Crystal & Symmetry & Case & Theory & Remark & Result \\
\hline
TiVO4 & C2/c & - & DFT (PBE) & - & enthalpy of formation -2.66 eV atom⁻¹ \\
HfZrNb$_{3}$CN$_{4}$ & #44 & -1% biaxial strain parallel to (001) & DFT-LDA & - & calculated band gap E$_{g}$ 0.00 eV \\
HfZrO4 & P-4m2 & - & GW (G₀W₀@PBE) & - & calculated band gap E$_{g}$ 5.86 eV \\
V$_{3}$Ni & #223 & - & SevenNet-0 (machine-learned potential) & - & average volume per atom 12.8 A^3/atom \\
CaCl2-type CaBr2 & Pnnm & - & DFT (PBE) & - & calculated band gap E$_{g}$ 4.60 eV \\
BaSr$_{2}$Hf$_{3}$O$_{9}$ & #123 & - & r2SCAN meta-GGA & doubtful & direction-averaged hole mass m$_{h}$ (harmonic mean) 1.312 m0 \\
Ta$_{3}$NbV$_{2}$N$_{6}$ & #150 & +0.8% biaxial strain parallel to (0001) & DFT (PBE) & doubtful & mean density of states in a window of roughly ±0.4 eV centred on E$_{F}$ 0.222 states/eV per atom \\
NbSn$_{2}$ & #70 & +1.2% [001] uniaxial strain & DFT (PBEsol) & - & maximum first-shell Nb–neighbour separation r$_{max}$ 2.950 Å; mean strain normal to the load axis -0.287 % \\
Ga$_{3}$N$_{2}$As & #44 & +2.25% [100]/[010] shear strain & r2SCAN+D3(BJ) & - & mean density of states in a window of roughly ±0.2 eV centred on E$_{F}$ 0.030 states/eV per atom \\
Sn$_{5}$MgO$_{6}$ & #99 & - & r2SCAN+D3(BJ) & - & direction-averaged hole mass m$_{h}$ (harmonic mean) 1.347 m0 \\
TaRuCoAl & P4mm & +0.75% biaxial strain in the (001) plane & DFT (PBEsol) & without LO-TO splitting & top zone-centre optical mode 375 1/cm \\
TiRu$_{3}$O$_{8}$ & #10 & - & MACE-MPA-0 (machine-learned potential) & - & enthalpy of formation -1.61 eV atom⁻¹ \\